Calculations on Ir/Au(111) (single adatom, 1.5% biaxial compression) with transition-state theory on PBEsol with r2SCAN+rVV10's prefactor (remark: not checked against measurements; functionals disagree on its spin; only a scale, as the barrier is under 3 kT) yield a Γ_hop per path in the easiest direction at 400 °C of 1.9e+11 s⁻¹.
Calculations on a single Pt adatom on single-layer MoS2 with its in-plane lattice constant expanded by 1.5% in both directions with transition-state theory on r2SCAN+rVV10 (remark: this method missed its lab check on barriers) yield a Γ_hop per path in the easiest direction at 25 °C of 9.1 s⁻¹, a Γ_hop per path in the easiest direction at 100 °C of 1900 s⁻¹, a Γ_hop per path in the easiest direction at 250 °C of 810000 s⁻¹ and a Γ_hop per path in the easiest direction at 400 °C of 2.3e+07 s⁻¹.
With transition-state theory on PBEsol with r2SCAN+rVV10's prefactor, we obtain for a single Ru adatom on monolayer h-BN under 3% of biaxial tension (remark: the same calculation in r2SCAN+rVV10 missed its lab check on barriers) a Γ_hop per path in the easiest direction at 25 °C of 200 s⁻¹, a Γ_hop per path in the easiest direction at 100 °C of 22000 s⁻¹, a Γ_hop per path in the easiest direction at 250 °C of 4.8e+06 s⁻¹ and a Γ_hop per path in the easiest direction at 400 °C of 9.5e+07 s⁻¹.
With transition-state theory on PBEsol with r2SCAN+rVV10's prefactor, we obtain for a single Cr adatom on Ta(100) (remark: the same calculation in r2SCAN+rVV10 missed its lab check on barriers; functionals disagree on its spin) a Γ_hop per path in the easiest direction at 25 °C of 2.7e-05 s⁻¹, a Γ_hop per path in the easiest direction at 100 °C of 0.073 s⁻¹, a Γ_hop per path in the easiest direction at 250 °C of 590 s⁻¹ and a Γ_hop per path in the easiest direction at 400 °C of 87000 s⁻¹.
Calculations on one adsorbed Ir atom on an Pd(100) substrate with transition-state theory on r2SCAN+rVV10 with PBEsol's prefactor (remark: this method missed its lab check on barriers; the slab's magnetism may be an artefact) yield a Γ_hop per path in the easiest direction at 25 °C of 3.8e-10 s⁻¹, a Γ_hop per path in the easiest direction at 100 °C of 9.2e-06 s⁻¹, a Γ_hop per path in the easiest direction at 250 °C of 0.93 s⁻¹ and a Γ_hop per path in the easiest direction at 400 °C of 550 s⁻¹.
Calculations on one adsorbed Mg atom on an Os(0001) substrate with transition-state theory on PBEsol with r2SCAN+rVV10's prefactor (remark: the same calculation in r2SCAN+rVV10 missed its lab check on barriers; only a scale, as the barrier is under 3 kT) yield a Γ_hop per path in the easiest direction at 100 °C of 1.5e+11 s⁻¹, a Γ_hop per path in the easiest direction at 250 °C of 3.4e+11 s⁻¹ and a Γ_hop per path in the easiest direction at 400 °C of 5.4e+11 s⁻¹.
Calculations on a single Ag adatom on Ru(0001) under 3% of biaxial tension with transition-state theory on PBEsol with r2SCAN+rVV10's prefactor (remark: not checked against measurements; only a scale, as the barrier is under 3 kT) yield a Γ_hop per path in the easiest direction at 100 °C of 8.6e+10 s⁻¹, a Γ_hop per path in the easiest direction at 250 °C of 1.8e+11 s⁻¹ and a Γ_hop per path in the easiest direction at 400 °C of 2.8e+11 s⁻¹.
With transition-state theory on PBEsol with r2SCAN+rVV10's prefactor, we obtain for a vanadium adatom on aluminum (100) (remark: the same calculation in r2SCAN+rVV10 missed its lab check on barriers) a Γ_hop per path in the easiest direction at 25 °C of 0.012 s⁻¹, a Γ_hop per path in the easiest direction at 100 °C of 10 s⁻¹, a Γ_hop per path in the easiest direction at 250 °C of 22000 s⁻¹ and a Γ_hop per path in the easiest direction at 400 °C of 1.6e+06 s⁻¹.